Calculated properties

Compound  Symmetry  Case  Theory  Remark  Result
tetragonal cesium lead bromide  -  -3% uniaxial strain along [100]  optB88-vdW  -  computed E_gap 1.86 eV
FeSe (iron(II) selenide)  #194  -  LDA  doubtful: it relaxed to a cell whose proportions differ from the given one's by over 8%  net magnetic moment μ 0.00 μB/atom